TmHBrCl in P63mc was studied in HSE06 (remark: 4f levels left out), where its calculated smallest direct gap equals 5.07 eV.
CaTiBi3 in Pbcm was studied in r²SCAN+rVV10, where its magnetic moment equals 0.0 μ_B/atom.
Na2SrSn3O8 in R3m was studied in r²SCAN + spin-orbit coupling, where its SOC-corrected r2SCAN band gap equals 2.47 eV.
Within r²SCAN+rVV10, NiZrSnS3 in Cmcm is found to have a mean net atomic charge of Ni from Bader analysis of 0.19 e, a mean net atomic charge of Zr from Bader analysis of 2.06 e, a mean net atomic charge of Sn from Bader analysis of 0.95 e and a mean net atomic charge of S from Bader analysis of -1.07 e.
Within r²SCAN+U, KNaMoF6 in P-31c is found to have a magnetic moment of 0.2 μ_B/atom.
SrAu2ZnGa2 in P-3m1 was studied in r²SCAN, where its density of states at the Fermi energy equals 0.31 per eV per atom.
CaPt2Sn in P63/mmc was studied in r²SCAN, where its average Bader volume of Ca equals 12.5 Å3, its average Bader volume of Pt equals 24.4 Å3 and its average Bader volume of Sn equals 20.0 Å3.
sodium hexachlorostannate(IV) in P21/c was studied in r²SCAN+rVV10, where its minimum Sn–Cl interatomic distance equals 2.44 Å and its minimum Na–Cl interatomic distance equals 2.80 Å.
Cs3Er2NpS6 in C2/m was studied in r²SCAN+rVV10, where its average electron effective mass equals 0.50 mₑ.
Na2In2RhO6 in C2/m was studied in r²SCAN, where its calculated E_gap equals 0.0 eV.
RbKCdPb in Ama2 was studied in r²SCAN, where its minimum Cd–Pb interatomic distance equals 2.85 Å, its minimum K–Pb interatomic distance equals 3.82 Å and its minimum Rb–Pb interatomic distance equals 3.85 Å.
Ta2VRu in Fm-3m was studied in r²SCAN, where its mean atomic volume equals 16 Å^3/atom.
CsCaTbBr6 in P-31c was studied in r²SCAN+rVV10, where its average electron effective mass equals 6.90 mₑ.
NiPdGa in P4/nmm was studied in r²SCAN, where its formation energy equals -0.4 eV atom⁻¹.
Y2Ru in I4/mcm was studied in r²SCAN, where its Y 4d partial density of states at the Fermi level per eV per Y atom equals 0.62 and its Ru 4d partial density of states at the Fermi level per eV per Ru atom equals 0.31.
Within r²SCAN+rVV10, Ba4RhCuZn2 in P-6m2 is found to have a density of states at the Fermi energy of 0.61 per eV per atom.